First-principles data

1. titanium (P6₃/mmc), Os substituting for Ti at the unstable stacking fault for 1/3[-12-10] slip on (10-10): PBEsol on r²SCAN geometries (remark: not checked against measurements; a lower structure may be missing) segregation energy at the site closest to the fault plane (negative = bound) -0.404 eV, minimum segregation energy among sites near the fault, negative if attractive -0.586 eV
2. Zr in place of one Ir atom 0.8 Å below the Si-terminated IrSi(011) surface, axes b < a < c: rev-vdW-DF2 (remark: this method missed its lab check on pure metals; reference state: a whole plane shifted sideways, so it may depend on the slab's size) energy of segregation from the corresponding site 3.5 Å deep to this site (negative if favorable) -0.06 eV
3. Re (P63/mmc), Mn on Re's site at the I2 stacking fault on (0001): RPBE on r²SCAN geometries (remark: not checked against measurements; this method finds another magnetic state) segregation energy at the site closest to the fault plane (negative = bound) -0.109 eV
4. Os (P63/mmc), Te on Os's site at the I2 stacking fault on (0001): r2SCAN (remark: not checked against measurements; the reference site may not be converged) segregation energy at the site closest to the fault plane (negative = bound) -1.093 eV
5. substitutional Rh at the Co site 3.0 Å below the Co/Si-terminated CoSi(100) surface: RPBE on rescaled rev-vdW-DF2 geometries (remark: the same calculation in rev-vdW-DF2 missed its lab check on pure metals) energy of segregation from the corresponding site 4.3 Å deep to this site (negative if favorable) -0.06 eV